Calculated properties

At the the relaxation of a second structure type (r2SCAN) level, HgGeSb2 (I-42d) shows a DFT E$_{g}$(α-NaFeO$_{2}$ type) − E$_{g}$(original phase) of 0.00 eV and a volume change on transformation to the α-NaFeO$_{2}$-type structure of -19.5 %.